compound & symmetry & system & method & remark & on-site force constant of C (softest direction) [eV/Å²] & on-site force constant of C (intermediate direction) [eV/Å²] & on-site force constant of C (stiffest direction) [eV/Å²] \\
\hline
rutile germanium dioxide & No. 136 & C$_\text{O}$, -1 charge state with 1 unpaired e⁻ & HSE06 & - & 8.0 & 29.7 & 44.7 \\
cubic boron phosphide & - & C$_\text{i}$, neutral charge state & HSE06 & from a small supercell, whose images affect the defect strongly & 3.1 & 44.8 & 49.3 \\